{"compound": "ordered Mg0.8Zn0.2Pd3", "space_group": "No. 123", "method": "r²SCAN", "real permittivity ε′ at 633 nm": -5.2, "imaginary permittivity ε″ at 633 nm": 16}
{"compound": "MoBi2S (molybdenum bismuth sulfide)", "space_group": "No. 12", "method": "r2SCAN+rVV10", "real permittivity ε′ at 633 nm": 7.9, "imaginary permittivity ε″ at 633 nm": 26}
{"compound": "cubic Laves phase CuBe2", "method": "r²SCAN", "real permittivity ε′ at 633 nm": -2.7, "imaginary permittivity ε″ at 633 nm": 13}
{"compound": "Sc6BS5", "space_group": "No. 12", "method": "r²SCAN", "real permittivity ε′ at 633 nm": 2.4, "imaginary permittivity ε″ at 633 nm": 7.6}
{"compound": "ordered SrGa1.5Al0.5", "space_group": "No. 187", "method": "r²SCAN", "real permittivity ε′ at 633 nm": -2.7, "imaginary permittivity ε″ at 633 nm": 14}
{"compound": "Mn5Ge", "space_group": "Cmmm", "method": "r²SCAN", "real permittivity ε′ at 633 nm": 2.8, "imaginary permittivity ε″ at 633 nm": 17}
{"compound": "Mg-Rh-Au compound Mg3Rh2Au", "space_group": "No. 65", "method": "r²SCAN", "real permittivity ε′ at 633 nm": -8.0, "imaginary permittivity ε″ at 633 nm": 17}
{"compound": "Mg-Al compound Mg2Al5", "space_group": "No. 15", "method": "r²SCAN", "real permittivity ε′ at 633 nm": -50, "imaginary permittivity ε″ at 633 nm": 19}
{"compound": "Cu2PS3", "space_group": "No. 44", "method": "r²SCAN", "real permittivity ε′ at 633 nm": 6.3, "imaginary permittivity ε″ at 633 nm": 1.7}
{"compound": "Ba-Rh-Zn compound BaRhZn", "space_group": "No. 187", "method": "r²SCAN", "real permittivity ε′ at 633 nm": 1.7, "imaginary permittivity ε″ at 633 nm": 16}
{"compound": "Rh-Ir-Zn compound Rh2IrZn5", "space_group": "No. 139", "method": "r²SCAN", "real permittivity ε′ at 633 nm": -3.2, "imaginary permittivity ε″ at 633 nm": 21}
{"compound": "InNb4S8 (indium niobium sulfide)", "space_group": "No. 194", "method": "r²SCAN", "real permittivity ε′ at 633 nm": 13, "imaginary permittivity ε″ at 633 nm": 4.5}
{"compound": "Hf2ZnAl3", "space_group": "P63/mmc", "method": "r²SCAN", "real permittivity ε′ at 633 nm": 3.7, "imaginary permittivity ε″ at 633 nm": 24}
{"compound": "Ru-Ag-Zn compound RuAg2Zn5", "space_group": "No. 139", "method": "r²SCAN", "real permittivity ε′ at 633 nm": 0.80, "imaginary permittivity ε″ at 633 nm": 17}
{"compound": "La-Pd-Zn compound LaPd4Zn8", "space_group": "No. 139", "method": "r²SCAN", "real permittivity ε′ at 633 nm": -10, "imaginary permittivity ε″ at 633 nm": 12}
{"compound": "K3Cu2Br7 (potassium copper bromide)", "space_group": "No. 139", "method": "r2SCAN+U+rVV10", "real permittivity ε′ at 633 nm": 0.43, "imaginary permittivity ε″ at 633 nm": 1.1}
{"compound": "Mg-Ni compound Mg4Ni", "space_group": "No. 72", "method": "r²SCAN", "real permittivity ε′ at 633 nm": -16, "imaginary permittivity ε″ at 633 nm": 18}
{"compound": "Mg3InSn4", "space_group": "P4/mmm", "method": "r²SCAN", "real permittivity ε′ at 633 nm": -30, "imaginary permittivity ε″ at 633 nm": 24}
{"compound": "Sr-Pd-Zn compound Sr2Pd3Zn", "space_group": "No. 194", "method": "r²SCAN", "real permittivity ε′ at 633 nm": -3.8, "imaginary permittivity ε″ at 633 nm": 16}
{"compound": "Hf-V-Zn compound HfVZn4", "space_group": "No. 216", "method": "r²SCAN", "real permittivity ε′ at 633 nm": 6.6, "imaginary permittivity ε″ at 633 nm": 31}
{"compound": "ScZrC (scandium zirconium carbide)", "space_group": "No. 14", "method": "r²SCAN", "real permittivity ε′ at 633 nm": 0.95, "imaginary permittivity ε″ at 633 nm": 9.2}
{"compound": "Ti-Mn-Ga compound Ti4Mn3Ga", "space_group": "No. 47", "method": "r²SCAN", "real permittivity ε′ at 633 nm": 2.0, "imaginary permittivity ε″ at 633 nm": 16}
{"compound": "YPdAsO", "space_group": "No. 129", "method": "r²SCAN", "real permittivity ε′ at 633 nm": 6.0, "imaginary permittivity ε″ at 633 nm": 1.0}
{"compound": "SrRhGa4Ge2 (strontium rhodium gallium germanide)", "space_group": "No. 123", "method": "r²SCAN", "real permittivity ε′ at 633 nm": -1.1, "imaginary permittivity ε″ at 633 nm": 23}
{"compound": "FeCo2RhN", "space_group": "P4/mmm", "method": "r²SCAN", "real permittivity ε′ at 633 nm": 5.5, "imaginary permittivity ε″ at 633 nm": 20}
{"compound": "Sc3RhZn8", "space_group": "R3m", "method": "r²SCAN", "real permittivity ε′ at 633 nm": -2.9, "imaginary permittivity ε″ at 633 nm": 21}
{"compound": "Pd8Sn2As (palladium tin arsenide)", "space_group": "No. 123", "method": "r²SCAN", "real permittivity ε′ at 633 nm": -7.8, "imaginary permittivity ε″ at 633 nm": 27}
{"compound": "Mg-Cu-Al compound Mg5Cu6Al", "space_group": "No. 71", "method": "r²SCAN", "real permittivity ε′ at 633 nm": -11, "imaginary permittivity ε″ at 633 nm": 29}
{"compound": "Ta5Ge3 (tantalum germanide)", "space_group": "No. 140", "method": "r²SCAN", "real permittivity ε′ at 633 nm": 5.8, "imaginary permittivity ε″ at 633 nm": 26}
{"compound": "Nb2Pd3Cu", "space_group": "P4/mmm", "method": "r²SCAN", "real permittivity ε′ at 633 nm": -11, "imaginary permittivity ε″ at 633 nm": 23}
{"compound": "Y-Pd-Zn compound YPdZn", "space_group": "No. 12", "method": "r²SCAN", "real permittivity ε′ at 633 nm": -10, "imaginary permittivity ε″ at 633 nm": 12}
{"compound": "Sr-Pt-Ga compound Sr2PtGa3", "space_group": "No. 69", "method": "r²SCAN", "real permittivity ε′ at 633 nm": -11, "imaginary permittivity ε″ at 633 nm": 8.5}